Computed values

ordered Mg0.75Cd0.25S (space group Cmmm, orthorhombic)
functional: DFT-HSE06
calculated least direct gap: 2.74 eV

Rb2Te5 (space group C2/m, monoclinic)
functional: DFT-HSE06
calculated least direct gap: 1.09 eV